First-principles data

C4 Nb1 Ta3 (#221) by PET-OMat-S (machine-learned potential) => bulk modulus 311 GPa
Al1 In3 N4 (#215) by GGA-PBEsol => bulk modulus 151 GPa
Be1 Fe1 Ni2 (#123) by SevenNet-0 (machine-learned potential) => bulk modulus 151 GPa
Cd3ZnTe2Se2 (Cmm2) by DFT-LDA => bulk modulus 54 GPa